At the r2SCAN+rVV10 level, individual Y atom on substrate-free graphene with an isolated C monovacancy (at the site where it adsorbs) (remark: this method missed its lab check) shows a distance from the sheet's mid-plane of 1.79 Å. According to r2SCAN+rVV10, one niobium atom on an unsupported 1H-MoSe2 monolayer with two neighbouring columns of selenium removed (at the site where it adsorbs) (remark: this method missed its lab check) has a distance from the sheet's mid-plane of 1.76 Å. According to r2SCAN+rVV10, single Zn atom on free-standing ML 1H-MoS2 with one empty S column (at the site where it adsorbs) (remark: this method missed its lab check) has a distance from the sheet's mid-plane of 1.90 Å. According to r2SCAN+rVV10, one Ta atom on free-standing monolayer 1H-WS2 with a vacancy of one W and all its six S neighbours (where it lands) (remark: this method missed its lab check) has a distance from the sheet's mid-plane of 0.51 Å. At the r2SCAN+rVV10 level, one Zr atom on a free-standing pristine WS2 monolayer with the trigonal prismatic 1H structure (at the site where it adsorbs) (remark: this method missed its lab check) shows a distance from the sheet's mid-plane of 3.21 Å. At the r2SCAN+rVV10 level, one titanium atom on free-standing graphene with a single carbon vacancy whose 3 rim atoms are replaced by nitrogen (TS for passing through the sheet) shows a distance from the sheet's mid-plane of 0.00 Å, a Bader charge of Ti of 1.71 e, a Hirshfeld moment of Ti of 0.61 μB, a net spin moment of 1 μB, a shortest Ti-N distance of 1.82 Å and a shortest Ti-C distance of 2.35 Å. At the r2SCAN+rVV10 level, an isolated Ir atom on suspended defect-free single-layer 2H-MoS2, strained 6% biaxially in tension (TS for passing through the sheet) shows a distance from the sheet's mid-plane of 0.64 Å, a Bader charge of Ir of 0.05 e, a Hirshfeld moment of Ir of 0.10 μB, a net spin moment of 1 μB, a shortest Ir-S distance of 2.30 Å and a shortest Ir-Mo distance of 2.42 Å. At the r2SCAN+rVV10 level, one Sn atom on free-standing pristine monolayer 1T-PtS2 (at its deepest site) shows a distance from the sheet's mid-plane of 0.87 Å, a Bader charge of Sn of 1.54 e, a Hirshfeld moment of Sn of 0.00 μB, a net spin moment of 0 μB, a shortest Sn-S distance of 2.41 Å and a shortest Sn-Pt distance of 2.46 Å. At the r2SCAN+rVV10 level, one Sb atom on suspended single-layer 1T-TiS2 with a closest-spaced pair of V_S, one per face (TS for passing through the sheet) shows a distance from the sheet's mid-plane of 0.67 Å, a Bader charge of Sb of -0.22 e, a shortest Sb-S distance of 2.47 Å, a shortest Sb-Ti distance of 2.60 Å and a deformation energy of the sheet of 2.41 eV. At the r2SCAN+rVV10 level, one Ni atom on free-standing monolayer 1H-MoS2 with a 21.8° tilt boundary of pentagons and heptagons, with S-S bonds (where it lands) (remark: this method missed its lab check) shows a distance from the sheet's mid-plane of 1.07 Å. At the r2SCAN+rVV10 level, one Pd atom on suspended single-layer 1T-HfSe2 with a closest-spaced pair of V_Se, one per face (at the site where it adsorbs) (remark: this method missed its lab check) shows a distance from the sheet's mid-plane of 1.47 Å. According to r2SCAN+rVV10, one N atom on free-standing graphene with a six-atom hole (one ring) whose 6 rim atoms are replaced by N (at the point of landing) has a distance from the sheet's mid-plane of 0.08 Å, a Bader charge of N of 0.09 e, a magnetic moment in the PAW sphere of N of 0.76 μB, a shortest distance from the guest N to the sheet's N of 1.27 Å, a largest displacement of an atom of the sheet of 0.08 Å and a net spin moment of 1 μB. At the r2SCAN+rVV10 level, individual Mo atom on a free-standing 1H-WS2 membrane with a hole of one W atom and the six S atoms bonded to it (TS for passing through the sheet) shows a distance from the sheet's mid-plane of 0.40 Å, a Bader charge of Mo of 0.49 e, a Hirshfeld moment of Mo of 2.10 μB, a net spin moment of 0 μB, a shortest Mo-W distance of 2.89 Å and a deformation energy of the sheet of 1.30 eV. At the r2SCAN+rVV10 level, one Ag atom on a free-standing pristine MoS2 monolayer with the trigonal prismatic 1H structure (TS for passing through the sheet) shows a distance from the sheet's mid-plane of 0.00 Å, a Bader charge of Ag of 0.19 e, a Hirshfeld moment of Ag of 0.05 μB, a net spin moment of 1 μB, a shortest Ag-S distance of 2.37 Å and a shortest Ag-Mo distance of 2.44 Å. According to r2SCAN+rVV10, lone Al adatom on a suspended 1H-MoS2 sheet, one layer thick, strained 6% in biaxial tension, with two nearest S vacancies on opposite surfaces (in its most strongly bound position) has a distance from the sheet's mid-plane of 1.18 Å, a Bader charge of Al of 1.31 e, a Hirshfeld moment of Al of 0.00 μB, a net spin moment of 1 μB and a shortest Al-Mo distance of 2.52 Å. At the r2SCAN+rVV10 level, one Hf atom on free-standing graphene with a 555-777 divacancy (at the site where it adsorbs) (remark: this method missed its lab check) shows a distance from the sheet's mid-plane of 1.56 Å. According to r2SCAN+rVV10, individual Ag atom on a free-standing 1H-MoSe2 membrane with a hole of one Mo atom and the six Se atoms bonded to it (at the site where it adsorbs) (remark: this method missed its lab check) has a distance from the sheet's mid-plane of 0.00 Å. According to r2SCAN+rVV10, one Sn atom on suspended graphene with a V2 defect whose 4 dangling-bond atoms are exchanged alternately for N and O (at the site where it adsorbs) (remark: this method missed its lab check) has a distance from the sheet's mid-plane of 1.31 Å. According to r2SCAN+rVV10, single Ti atom on free-standing ML 1H-MoSe2 with one empty Se column (at the site where it adsorbs) (remark: this method missed its lab check) has a distance from the sheet's mid-plane of 1.79 Å. According to r2SCAN+rVV10, one lithium atom on an unsupported 1H-WS2 monolayer with two neighbouring columns of sulfur removed (at the site where it adsorbs) (remark: this method missed its lab check) has a distance from the sheet's mid-plane of 2.46 Å. According to r2SCAN+rVV10, one Re atom on free-standing monolayer h-BN with a single B vacancy whose 3 rim atoms are replaced by O (at the transition state for passing through) (remark: the top is a crossing of two electronic states) has a distance from the sheet's mid-plane of 1.11 Å, a Bader charge of Re of 0.69 e, a Hirshfeld moment of Re of 2.47 μB, a net spin moment of 3 μB, a shortest Re-O distance of 2.02 Å and a shortest Re-B distance of 2.11 Å. At the r2SCAN+rVV10 level, lone Ni atom on a substrate-free pristine GaS single layer (in its most strongly bound position) shows a distance from the sheet's mid-plane of 0.00 Å, a Bader charge of Ni of -0.08 e, a Hirshfeld moment of Ni of 0.00 μB, a net spin moment of 0 μB, a shortest Ni-S distance of 2.28 Å and a shortest Ni-Ga distance of 2.48 Å. At the r2SCAN+rVV10 level, lone Mn atom on a substrate-free pristine GaS single layer (at the site where it adsorbs) (remark: this method missed its lab check) shows a distance from the sheet's mid-plane of 4.12 Å. According to r2SCAN+rVV10, single potassium adatom on suspended monolayer HfSe2 (1T polytype) without defects (TS for passing through the sheet) has a distance from the sheet's mid-plane of 0.65 Å, a Bader charge of K of 0.71 e, a shortest K-Hf distance of 2.78 Å, a shortest K-Se distance of 2.80 Å and a deformation energy of the sheet of 4.24 eV.